DFT results

An O atom (neighbours Ga at 1.89 Å (which has 4 O), Ga at 1.93 Å (4 O), Ga at 1.94 Å (4 O); 2.34 Å from the defect) at an O vacancy (charge 0; the missing O was bonded to 2 In and 2 Ga; nearest metals In at 2.0 Å, Ga at 2.0 Å, Ga at 2.4 Å, In at 2.9 Å and In at 3.4 Å) in amorphous indium-gallium oxide (1:1 In:Ga) (1 eV line broadening, absolute energy scale set by the measured peak of ZnO) was studied in r2SCAN with a full core hole (remark: such values missed their lab check; a learned potential made the glass), where its O K-edge absorption threshold (taken at a cross-section of 0.25 Mb) equals 532.48 eV, its O K-edge absorption centroid position in the 528–548 eV window equals 538.44 eV, its E_peak (O K-edge XAS, peak 1 of 3) equals 534.5 eV, its energy of the 2nd of 3 maxima in the oxygen K-edge X-ray absorption spectrum equals 537.8 eV and its energy of the 3rd of 3 absorption maxima at the oxygen K edge equals 542.1 eV. An O atom (of a hydroxyl; neighbours Ga at 1.85 Å (which has 4 O), Ga at 1.88 Å (4 O); H at 1.028 Å; 1.03 Å from the defect) at interstitial H (charge +1; as a hydroxyl; nearest metals Ga at 2.4 Å, Ga at 2.5 Å, Ga at 2.5 Å, Zn at 2.6 Å and Zn at 2.7 Å) in amorphous gallium-zinc oxide (1:1 Ga:Zn) (1 eV line broadening, absolute energy scale set by the measured peak of ZnO) was studied in r2SCAN with a full core hole (remark: such values missed their lab check; a learned potential made the glass), where its O K-edge absorption threshold (taken at a cross-section of 0.25 Mb) equals 534.23 eV, its O K-edge absorption centroid position in the 528–548 eV window equals 539.75 eV, its E_peak (O K-edge XAS, peak 1 of 2) equals 535.7 eV and its energy of the 2nd of 2 maxima in the oxygen K-edge X-ray absorption spectrum equals 540.0 eV. Within r2SCAN with half a core hole, an O atom (of a hydroxyl; neighbours Ga at 2.04 Å (which has 5 O), In at 2.26 Å (5 O), In at 2.42 Å (6 O); H at 0.976 Å; 0.98 Å from the defect) at interstitial H (charge +1; as a hydroxyl; nearest metals Ga at 2.5 Å, In at 2.8 Å, In at 2.9 Å, In at 3.0 Å and In at 3.0 Å) in amorphous InGaZnO4 of low density (4.75 g/cm³) (1 eV broadening, energy scale calibrated to ZnO's measured peak) (remark: such values missed their lab check; a learned potential made the glass; includes a lasting rearrangement of the glass) is found to have an O K-edge absorption threshold (taken at a cross-section of 0.25 Mb) of 533.94 eV, an O K-edge absorption centroid position in the 528–548 eV window of 540.21 eV, an E_peak (O K-edge XAS, peak 1 of 2) of 538.1 eV and an energy of the 2nd of 2 maxima in the oxygen K-edge X-ray absorption spectrum of 545.0 eV. Within LAK with a full core hole on r2SCAN geometries, an O atom (neighbours Ga at 1.81 Å (which has 4 O), In at 2.09 Å (5 O), In at 2.13 Å (6 O)) in amorphous indium-gallium oxide (3:1 In:Ga) (defect-free, melt-quenched sample 5, broadened by 1 eV, energy scale aligned to the experimental peak of ZnO) (remark: such values missed their lab check; a learned potential made the glass) is found to have an O K-edge absorption threshold (taken at a cross-section of 0.25 Mb) of 532.20 eV, an O K-edge absorption centroid position in the 528–548 eV window of 538.36 eV, an E_peak (O K-edge XAS, peak 1 of 3) of 533.8 eV, an energy of the 2nd of 3 maxima in the oxygen K-edge X-ray absorption spectrum of 537.8 eV and an energy of the 3rd of 3 absorption maxima at the oxygen K edge of 540.6 eV. An O atom (neighbours Ga at 1.91 Å (which has 5 O), Zn at 1.97 Å (4 O), Ga at 1.98 Å (4 O), In at 2.23 Å (6 O); 2.34 Å from the defect) at an O vacancy (charge 0; the missing O was bonded to 1 In, 2 Ga and 1 Zn; nearest metals In at 1.6 Å, Ga at 1.6 Å, Ga at 2.7 Å, Zn at 3.1 Å and Ga at 3.2 Å) in amorphous indium gallium zinc oxide with an atomic ratio of In:Ga:Zn = 3:2:1 (1 eV line broadening, absolute energy scale set by the measured peak of ZnO) was studied in r2SCAN with a full core hole (remark: such values missed their lab check; a learned potential made the glass; the structure isn't a minimum in HSE06), where its O K-edge absorption threshold (taken at a cross-section of 0.25 Mb) equals 532.40 eV, its O K-edge absorption centroid position in the 528–548 eV window equals 538.81 eV, its E_peak (O K-edge XAS, peak 1 of 3) equals 534.9 eV, its energy of the 2nd of 3 maxima in the oxygen K-edge X-ray absorption spectrum equals 537.8 eV and its energy of the 3rd of 3 absorption maxima at the oxygen K edge equals 540.1 eV. An O atom (neighbours Zn at 1.90 Å (which has 4 O), Zn at 2.04 Å (4 O), In at 2.14 Å (5 O), In at 2.39 Å (6 O)) in amorphous indium gallium zinc oxide with an atomic ratio of In:Ga:Zn = 1:1:2 (defect-free, melt-quenched sample 8, broadened by 1 eV, energy scale aligned to the experimental peak of ZnO) was studied in r2SCAN with a full core hole (remark: such values missed their lab check; a learned potential made the glass), where its O K-edge absorption threshold (taken at a cross-section of 0.25 Mb) equals 531.68 eV, its O K-edge absorption centroid position in the 528–548 eV window equals 538.41 eV, its E_peak (O K-edge XAS, peak 1 of 4) equals 533.6 eV, its energy of the 2nd of 4 maxima in the oxygen K-edge X-ray absorption spectrum equals 537.0 eV, its energy of the 3rd of 4 absorption maxima at the oxygen K edge equals 539.6 eV and its energy position of peak 4 of 4 in the O K-edge X-ray absorption near-edge structure equals 541.8 eV. Within r2SCAN with a full core hole, the mean spectrum of 56 random O atoms in amorphous gallium-zinc oxide (1:2 Ga:Zn) (no defects, spectrum broadened by 1 eV and calibrated in energy to the experimental ZnO peak) (remark: such values missed their lab check; a learned potential made the glass) is found to have an O K-edge absorption threshold (taken at a cross-section of 0.25 Mb) of 532.40 eV, an O K-edge absorption centroid position in the 528–548 eV window of 538.67 eV and a photon energy at the only peak of the oxygen K-edge X-ray absorption spectrum of 534.8 eV. An O atom (neighbours Ga at 1.86 Å (which has 4 O), Ga at 1.92 Å (5 O), Ga at 1.98 Å (6 O)) in amorphous Ga2O3 (a-Ga2O3) (defect-free, melt-quenched sample 8, broadened by 1 eV, energy scale aligned to the experimental peak of ZnO) was studied in LAK with a full core hole on r2SCAN geometries (remark: such values missed their lab check; a learned potential made the glass), where its O K-edge absorption threshold (taken at a cross-section of 0.25 Mb) equals 532.28 eV, its O K-edge absorption centroid position in the 528–548 eV window equals 539.02 eV, its E_peak (O K-edge XAS, peak 1 of 2) equals 534.1 eV and its energy of the 2nd of 2 maxima in the oxygen K-edge X-ray absorption spectrum equals 540.2 eV. An O atom (neighbours Zn at 2.00 Å (which has 4 O), Zn at 2.02 Å (4 O), In at 2.21 Å (5 O), In at 2.34 Å (6 O)) in amorphous indium gallium zinc oxide with an atomic ratio of In:Ga:Zn = 1:1:4 (defect-free, melt-quenched sample 5, broadened by 1 eV, energy scale aligned to the experimental peak of ZnO) was studied in LAK with a full core hole on r2SCAN geometries (remark: such values missed their lab check; a learned potential made the glass), where its O K-edge absorption threshold (taken at a cross-section of 0.25 Mb) equals 531.54 eV, its O K-edge absorption centroid position in the 528–548 eV window equals 538.02 eV, its E_peak (O K-edge XAS, peak 1 of 2) equals 533.0 eV and its energy of the 2nd of 2 maxima in the oxygen K-edge X-ray absorption spectrum equals 536.5 eV. Within r2SCAN with a full core hole, an O atom (neighbours Zn at 1.95 Å (which has 4 O), Zn at 2.03 Å (4 O), Zn at 2.06 Å (4 O), In at 2.18 Å (6 O)) in amorphous indium-zinc oxide (1:2 In:Zn) (defect-free, melt-quenched sample 6, broadened by 1 eV, energy scale aligned to the experimental peak of ZnO) (remark: such values missed their lab check; a learned potential made the glass) is found to have an O K-edge absorption threshold (taken at a cross-section of 0.25 Mb) of 532.05 eV, an O K-edge absorption centroid position in the 528–548 eV window of 538.24 eV, an E_peak (O K-edge XAS, peak 1 of 3) of 534.9 eV, an energy of the 2nd of 3 maxima in the oxygen K-edge X-ray absorption spectrum of 537.4 eV and an energy of the 3rd of 3 absorption maxima at the oxygen K edge of 542.4 eV. An O atom (neighbours Zn at 1.93 Å (which has 3 O), Zn at 1.99 Å (4 O), Zn at 2.03 Å (4 O), Zn at 2.04 Å (4 O)) in amorphous indium gallium zinc oxide with an atomic ratio of In:Ga:Zn = 2:1:3 (defect-free, melt-quenched sample 7, broadened by 1 eV, energy scale aligned to the experimental peak of ZnO) was studied in r2SCAN with half a core hole (remark: such values missed their lab check; a learned potential made the glass), where its O K-edge absorption threshold (taken at a cross-section of 0.25 Mb) equals 532.07 eV, its O K-edge absorption centroid position in the 528–548 eV window equals 538.54 eV, its E_peak (O K-edge XAS, peak 1 of 2) equals 535.0 eV and its energy of the 2nd of 2 maxima in the oxygen K-edge X-ray absorption spectrum equals 537.2 eV. Within LAK with a full core hole on r2SCAN geometries, an O atom (neighbours Zn at 1.88 Å (which has 4 O), Zn at 1.94 Å (4 O), Zn at 2.02 Å (4 O), In at 2.15 Å (6 O)) in amorphous indium-zinc oxide (1:5 In:Zn) (defect-free, melt-quenched sample 4, broadened by 1 eV, energy scale aligned to the experimental peak of ZnO) (remark: such values missed their lab check; a learned potential made the glass) is found to have an O K-edge absorption threshold (taken at a cross-section of 0.25 Mb) of 532.24 eV, an O K-edge absorption centroid position in the 528–548 eV window of 538.69 eV, an E_peak (O K-edge XAS, peak 1 of 2) of 535.1 eV and an energy of the 2nd of 2 maxima in the oxygen K-edge X-ray absorption spectrum of 537.8 eV. An O atom (neighbours Zn at 1.97 Å (which has 4 O), Zn at 2.00 Å (5 O), Ga at 2.06 Å (5 O), In at 2.25 Å (5 O)) in amorphous indium gallium zinc oxide with an atomic ratio of In:Ga:Zn = 1:4:1 (sample from quench run 6, no defects, structurally rearranged to lower energy, line broadening of 1 eV, absolute energy scale set by the measured peak of ZnO) was studied in r2SCAN with half a core hole (remark: such values missed their lab check; a learned potential made the glass), where its O K-edge absorption threshold (taken at a cross-section of 0.25 Mb) equals 532.19 eV, its O K-edge absorption centroid position in the 528–548 eV window equals 538.70 eV, its E_peak (O K-edge XAS, peak 1 of 4) equals 534.0 eV, its energy of the 2nd of 4 maxima in the oxygen K-edge X-ray absorption spectrum equals 535.4 eV, its energy of the 3rd of 4 absorption maxima at the oxygen K edge equals 537.4 eV and its energy position of peak 4 of 4 in the O K-edge X-ray absorption near-edge structure equals 538.9 eV. Within LAK with a full core hole on r2SCAN geometries, an O atom (neighbours Ga at 1.84 Å (which has 4 O), Ga at 1.90 Å (5 O), In at 2.13 Å (5 O)) in amorphous indium-gallium oxide (1:5 In:Ga) (defect-free, melt-quenched sample 5, broadened by 1 eV, energy scale aligned to the experimental peak of ZnO) (remark: such values missed their lab check; a learned potential made the glass) is found to have an O K-edge absorption threshold (taken at a cross-section of 0.25 Mb) of 532.65 eV, an O K-edge absorption centroid position in the 528–548 eV window of 538.24 eV, an E_peak (O K-edge XAS, peak 1 of 2) of 534.6 eV and an energy of the 2nd of 2 maxima in the oxygen K-edge X-ray absorption spectrum of 536.1 eV. An O atom (neighbours Ga at 1.80 Å (which has 4 O), Ga at 1.85 Å (4 O), Zn at 2.00 Å (4 O); 3.36 Å from the defect) at an O vacancy (charge +2; the missing O was bonded to 2 Ga and 1 Zn; nearest metals Zn at 2.6 Å, Ga at 2.9 Å, Ga at 3.0 Å, Ga at 3.1 Å and Ga at 3.2 Å) in amorphous gallium-zinc oxide (2:1 Ga:Zn) (1 eV line broadening, absolute energy scale set by the measured peak of ZnO) was studied in LAK with a full core hole on r2SCAN geometries (remark: such values missed their lab check; a learned potential made the glass), where its O K-edge absorption threshold (taken at a cross-section of 0.25 Mb) equals 532.50 eV, its O K-edge absorption centroid position in the 528–548 eV window equals 538.89 eV, its E_peak (O K-edge XAS, peak 1 of 2) equals 535.5 eV and its energy of the 2nd of 2 maxima in the oxygen K-edge X-ray absorption spectrum equals 539.2 eV. Within r2SCAN with a full core hole, an O atom (neighbours Ga at 1.77 Å (which has 4 O), In at 2.01 Å (5 O)) in amorphous In-Ga oxide (In:Ga = 1:2) (defect-free, quenched sample 4, 1 eV broadening, energy scale calibrated to ZnO's measured peak) (remark: such values missed their lab check; a learned potential made the glass) is found to have an O K-edge absorption threshold (taken at a cross-section of 0.25 Mb) of 530.62 eV, an O K-edge absorption centroid position in the 528–548 eV window of 538.10 eV, an E_peak (O K-edge XAS, peak 1 of 3) of 534.8 eV, an energy of the 2nd of 3 maxima in the oxygen K-edge X-ray absorption spectrum of 537.7 eV and an energy of the 3rd of 3 absorption maxima at the oxygen K edge of 540.7 eV. Within LAK with a full core hole on r2SCAN geometries, an O atom (neighbours In at 2.12 Å (which has 5 O), In at 2.13 Å (5 O), In at 2.42 Å (5 O), In at 2.49 Å (6 O); 2.44 Å from the defect) at an O vacancy (charge +2; the missing O was bonded to 4 In; nearest metals In at 2.4 Å, In at 2.4 Å, In at 2.7 Å, In at 2.9 Å and Zn at 3.6 Å) in amorphous indium-zinc oxide (2:1 In:Zn) (1 eV line broadening, absolute energy scale set by the measured peak of ZnO) (remark: such values missed their lab check; a learned potential made the glass) is found to have an O K-edge absorption threshold (taken at a cross-section of 0.25 Mb) of 530.72 eV, an O K-edge absorption centroid position in the 528–548 eV window of 537.87 eV, an E_peak (O K-edge XAS, peak 1 of 3) of 532.2 eV, an energy of the 2nd of 3 maxima in the oxygen K-edge X-ray absorption spectrum of 537.6 eV and an energy of the 3rd of 3 absorption maxima at the oxygen K edge of 544.7 eV. An O atom (neighbours Zn at 1.96 Å (which has 4 O), In at 2.02 Å (5 O), In at 2.08 Å (5 O)) in amorphous indium gallium zinc oxide with an atomic ratio of In:Ga:Zn = 4:2:3 (defect-free, melt-quenched sample 5, broadened by 1 eV, energy scale aligned to the experimental peak of ZnO) was studied in r2SCAN with a full core hole (remark: such values missed their lab check; a learned potential made the glass), where its O K-edge absorption threshold (taken at a cross-section of 0.25 Mb) equals 530.87 eV, its O K-edge absorption centroid position in the 528–548 eV window equals 538.49 eV, its E_peak (O K-edge XAS, peak 1 of 4) equals 532.8 eV, its energy of the 2nd of 4 maxima in the oxygen K-edge X-ray absorption spectrum equals 534.9 eV, its energy of the 3rd of 4 absorption maxima at the oxygen K edge equals 537.3 eV and its energy position of peak 4 of 4 in the O K-edge X-ray absorption near-edge structure equals 540.5 eV. Within LAK with a full core hole on r2SCAN geometries, an O atom (neighbours In at 2.09 Å (which has 5 O), In at 2.10 Å (6 O), In at 2.13 Å (5 O)) in amorphous indium-zinc oxide (5:1 In:Zn) (defect-free, melt-quenched sample 6, broadened by 1 eV, energy scale aligned to the experimental peak of ZnO) (remark: such values missed their lab check; a learned potential made the glass) is found to have an O K-edge absorption threshold (taken at a cross-section of 0.25 Mb) of 531.27 eV, an O K-edge absorption centroid position in the 528–548 eV window of 538.18 eV, an E_peak (O K-edge XAS, peak 1 of 3) of 533.0 eV, an energy of the 2nd of 3 maxima in the oxygen K-edge X-ray absorption spectrum of 537.1 eV and an energy of the 3rd of 3 absorption maxima at the oxygen K edge of 540.1 eV. An O atom (neighbours In at 2.00 Å (which has 5 O), In at 2.09 Å (5 O), In at 2.12 Å (6 O)) in amorphous In-Ga-Zn oxide (In:Ga:Zn = 10:1:1) (defect-free, quenched sample 7, 1 eV broadening, energy scale calibrated to ZnO's measured peak) was studied in LAK with a full core hole on r2SCAN geometries (remark: such values missed their lab check; a learned potential made the glass), where its O K-edge absorption threshold (taken at a cross-section of 0.25 Mb) equals 531.25 eV, its O K-edge absorption centroid position in the 528–548 eV window equals 538.55 eV, its E_peak (O K-edge XAS, peak 1 of 4) equals 533.0 eV, its energy of the 2nd of 4 maxima in the oxygen K-edge X-ray absorption spectrum equals 536.4 eV, its energy of the 3rd of 4 absorption maxima at the oxygen K edge equals 542.2 eV and its energy position of peak 4 of 4 in the O K-edge X-ray absorption near-edge structure equals 544.3 eV. An O atom (neighbours Ga at 1.83 Å (which has 4 O), Ga at 1.89 Å (4 O), In at 2.25 Å (6 O)) in amorphous indium gallium zinc oxide with an atomic ratio of In:Ga:Zn = 1:3:6 (defect-free, melt-quenched sample 5, broadened by 1 eV, energy scale aligned to the experimental peak of ZnO) was studied in LAK with a full core hole on r2SCAN geometries (remark: such values missed their lab check; a learned potential made the glass), where its O K-edge absorption threshold (taken at a cross-section of 0.25 Mb) equals 532.48 eV, its O K-edge absorption centroid position in the 528–548 eV window equals 538.50 eV, its E_peak (O K-edge XAS, peak 1 of 2) equals 534.3 eV and its energy of the 2nd of 2 maxima in the oxygen K-edge X-ray absorption spectrum equals 545.5 eV. Within r2SCAN with half a core hole, an O atom (neighbours Zn at 1.96 Å (which has 4 O), In at 2.06 Å (5 O), In at 2.10 Å (5 O); 2.63 Å from the defect) at an O vacancy (charge 0; the missing O was bonded to 2 Ga and 1 Zn; nearest metals Ga at 1.5 Å, Zn at 1.8 Å, In at 2.5 Å, Ga at 3.0 Å and Zn at 3.2 Å) in amorphous indium gallium zinc oxide with an atomic ratio of In:Ga:Zn = 2:3:1 (1 eV line broadening, absolute energy scale set by the measured peak of ZnO) (remark: such values missed their lab check; a learned potential made the glass) is found to have an O K-edge absorption threshold (taken at a cross-section of 0.25 Mb) of 530.81 eV, an O K-edge absorption centroid position in the 528–548 eV window of 538.60 eV, an E_peak (O K-edge XAS, peak 1 of 3) of 533.7 eV, an energy of the 2nd of 3 maxima in the oxygen K-edge X-ray absorption spectrum of 536.9 eV and an energy of the 3rd of 3 absorption maxima at the oxygen K edge of 540.2 eV. An O atom (neighbours Zn at 1.95 Å (which has 3 O), Zn at 1.97 Å (4 O), Zn at 2.02 Å (4 O), Zn at 2.02 Å (4 O); 2.99 Å from the defect) at an O vacancy (charge 0; the missing O was bonded to 2 Ga and 1 Zn; nearest metals Ga at 1.5 Å, Ga at 1.5 Å, Zn at 2.1 Å, Zn at 3.0 Å and Zn at 3.4 Å) in amorphous Ga-Zn oxide (Ga:Zn = 1:5) (1 eV broadening, energy scale calibrated to ZnO's measured peak) was studied in r2SCAN with half a core hole (remark: such values missed their lab check; a learned potential made the glass), where its O K-edge absorption threshold (taken at a cross-section of 0.25 Mb) equals 531.65 eV, its O K-edge absorption centroid position in the 528–548 eV window equals 538.97 eV, its E_peak (O K-edge XAS, peak 1 of 4) equals 534.9 eV, its energy of the 2nd of 4 maxima in the oxygen K-edge X-ray absorption spectrum equals 537.0 eV, its energy of the 3rd of 4 absorption maxima at the oxygen K edge equals 538.2 eV and its energy position of peak 4 of 4 in the O K-edge X-ray absorption near-edge structure equals 542.9 eV. An O atom (neighbours Ga at 1.85 Å (which has 4 O), In at 2.08 Å (5 O), In at 2.31 Å (5 O); 2.19 Å from the defect) at an O vacancy (charge +2; the missing O was bonded to 2 In and 2 Ga; nearest metals In at 2.1 Å, Ga at 2.2 Å, In at 2.2 Å, Ga at 2.5 Å and Ga at 3.7 Å) in amorphous indium-gallium oxide (2:1 In:Ga) (1 eV line broadening, absolute energy scale set by the measured peak of ZnO) was studied in LAK with a full core hole on r2SCAN geometries (remark: such values missed their lab check; a learned potential made the glass), where its O K-edge absorption threshold (taken at a cross-section of 0.25 Mb) equals 530.79 eV, its O K-edge absorption centroid position in the 528–548 eV window equals 538.25 eV, its E_peak (O K-edge XAS, peak 1 of 3) equals 533.7 eV, its energy of the 2nd of 3 maxima in the oxygen K-edge X-ray absorption spectrum equals 537.8 eV and its energy of the 3rd of 3 absorption maxima at the oxygen K edge equals 544.2 eV.